Task: estimate the r2SCAN result for MnFe2 intermetallic [Cmcm, no. 63] (+2.4% biaxial strain in the (100) plane).
Answer: maximum distance from Mn to its first-shell neighbors 2.496 Å and strain along the (100) plane normal -1.535 %

Task: estimate the r2SCAN result for the iron manganese boride FeMn3B2 [Fmm2, no. 42] (+2% biaxial strain in the (001) plane).
Answer: maximum distance from Mn to its first-shell neighbors 2.704 Å and strain along the (001) plane normal -2.345 %

Task: estimate the r2SCAN result for MnCo [Pmma] (at 4 GPa).
Answer: maximum distance from Mn to its first-shell neighbors 2.451 Å and volume change -1.253 %

Task: estimate the PBEsol result for the manganese chromium selenide MnCr2Se4 [P-1, no. 2].
Answer: maximum distance from Mn to its first-shell neighbors 2.606 Å

Task: estimate the r2SCAN result for MnCoNi4 intermetallic [Pmm2, no. 25] (at 10 GPa).
Answer: maximum distance from Mn to its first-shell neighbors 2.516 Å and volume change -4.663 %

Task: estimate the r2SCAN result for MnNi5 intermetallic [Cmmm, no. 65].
Answer: maximum distance from Mn to its first-shell neighbors 2.519 Å

Task: estimate the r2SCAN result for V2Mn3Al [Cmmm] (+1.6% uniaxial strain along [100]) (remark: doubtful).
Answer: maximum distance from Mn to its first-shell neighbors 3.056 Å and mean lateral strain ε_lat -0.185 %